First-principles data

When CdAlAsS in R3m is calculated with PBEsol, the bulk modulus B is 67 GPa. When aluminum vanadate in F-43m, #216 is calculated with BLYP+U, the bulk modulus B is 92 GPa. When Nb2Si in I4/mcm is calculated with PET-OMAD-S (machine-learned potential), the bulk modulus B is 152 GPa. When ordered ZnGe0.5Si0.5N2 in Pm, #6 is calculated with PBEsol, the bulk modulus B is 169 GPa. We ran MACE-MPA-0 (machine-learned potential) on ZnHgSn2As4 in I-4 and found that its bulk modulus B is 52 GPa. We ran PET-MAD-S 1.6 (machine-learned potential) on InSrCsI6 in P312, #149 and found that its bulk modulus B is 9 GPa. We ran PET-OMAD-S (machine-learned potential) on ordered ScSi0.25Ge0.75 in Cm, #8 and found that its bulk modulus B is 95 GPa. We ran SevenNet-0 (machine-learned potential) on Pt6YB2 in P6/mmm, #191 and found that its bulk modulus B is 179 GPa. We ran PET-OMAD-S (machine-learned potential) on WRh in P4/nmm and found that its bulk modulus B is 289 GPa. When ordered Hf0.75Ti0.25Zn in Im-3m, #229 is calculated with SevenNet-l3i5 (machine-learned potential), the bulk modulus B is 119 GPa. When RhGdH6 in R-3m, #166 is calculated with r²SCAN, the bulk modulus B is 80 GPa. We ran SevenNet-l3i5+D3(BJ) (machine-learned potential) on HfTeSe2S2 in P-1 and found that its bulk modulus B is 32 GPa. We ran PET-OMAD-S (machine-learned potential) on Ga3AlBSb5 in Imm2 and found that its bulk modulus B is 57 GPa. We ran PET-OMat-S (machine-learned potential) on NiPdHf in I4mm, #107 and found that its bulk modulus B is 154 GPa. When RbCdYCl6 in P312 is calculated with PET-MAD-S 1.6 (machine-learned potential), the bulk modulus B is 15 GPa. When GaAuLaCa in F-43m, #216 is calculated with PBEsol, the bulk modulus B is 60 GPa. We ran PBEsol on SnAuCu in I4mm, #107 and found that its bulk modulus B is 111 GPa. When AlYF6 in Fm-3m, #225 is calculated with PBEsol, the bulk modulus B is 97 GPa. When NbTiSiGe3 in C2 is calculated with PBEsol, the bulk modulus B is 147 GPa. When AlGaSrSe4 in P4/nbm, #125 is calculated with PBEsol, the bulk modulus B is 34 GPa. We ran PBEsol on ordered Cd0.6Hg0.4S0.8Te0.2 in R3m, #160 and found that its bulk modulus B is 55 GPa. When SrIn4Bi2 in C2/m is calculated with PET-OMAD-S (machine-learned potential), the bulk modulus B is 35 GPa. We ran PET-OMat-S (machine-learned potential) on InNi2Au3 in P-6m2, #187 and found that its bulk modulus B is 125 GPa. We ran PBEsol on Y3Sc2GaN6 in C2/m and found that its bulk modulus B is 182 GPa.